Calculated properties

Silicon-on-titanium-site plus titanium monovacancy pair in TiSi (Pnma) was studied in r²SCAN (remark: this method missed its lab check on diffusion in compounds; its lowest form is 2 × Ti vacancy plus Si interstitial; a lower path may exist; uses lower magnetic states in which it wasn't relaxed), where its migration energy along a, referenced to the lowest-energy metastable state on the migration path equals 3.32 eV.